Computed values

* Ti2SiC MAX phase(10-11) surface: r²SCAN surface energy per unit area 2.26 J m-2
* AgInSeS (space group Cc), (010) surface: r²SCAN+rVV10 surface energy per unit area 0.50 J m-2
* YHf3 (space group Pm-3m), (221) surface: r²SCAN surface energy per unit area 1.42 J m-2
* ScNiZn (space group Pnma), (112) surface, no spin: r²SCAN+rVV10 surface energy per unit area 1.77 J m-2
* BaHg12Cd11O24 (space group C2/m), (33-2) surface: r²SCAN surface energy per unit area 0.38 J m-2
* Pd3Se2(10-14) surface (space group R32): r²SCAN surface energy per unit area 0.69 J m-2
* Zr2TcAl(001) surface (space group P4/mmm): r²SCAN surface energy per unit area 1.76 J m-2
* Pr2NiGa12(113) surface (space group P4/nbm), nonmagnetic calculation: r²SCAN surface energy per unit area 1.01 J m-2